| formula | space group | case | functional | result |
|---|---|---|---|---|
| InGaZnO4 | R3m | (11-20) surface, 4.9 Å film | r2SCAN meta-GGA | electron affinity 4.38 eV |
| ordered Zr₀.₅Ti₀.₅GeSi | C2, monoclinic | Al_Si center (14-fold site), 1 in 12 | r2SCAN meta-GGA | density of states within about 0.4 eV of the Fermi level 0.355 states/eV per atom |
| Pd₂Ni₅ | C2/m, monoclinic | - | DFT (PBEsol) | calculated band gap 0.00 eV |
| 3R-CuInO₂ | - | - | PBE+D3 | calculated smallest direct gap 0.519 eV |
| Ti₂GeO₆ | C2, monoclinic | - | SevenNet-l3i5+D3(BJ) (machine-learned potential) | bulk modulus 15 GPa |
| Ti₄O₅ | I4/m, tetragonal | - | MACE-MPA-0 (machine-learned potential) | energy of formation -2.83 eV per atom |
| bcc Fe | - | (110) face, 7.9 Å film | DFT (PBEsol) | density of states within about 0.2 eV of the Fermi level 1.226 states/eV per atom; spin polarisation near the Fermi level 21.69 %; largest spin moment on one atom 2.417 μB |
| AuCu₃Sn₄ | Cmce, orthorhombic | In_Sn center (next to 1 Au and 5 Cu), 12.5% In | DFT (PBEsol) | density of states within about 0.4 eV of the Fermi level 0.301 states/eV per atom |